- LaCl3, (0001) film, about 9 Å thick: DFT (PBE) calculated Eg^dir 3.665 eV